Calculated properties

KZn8GaAl10S24 (P1) by HSE06 hybrid DFT => calculated band gap 4.1 eV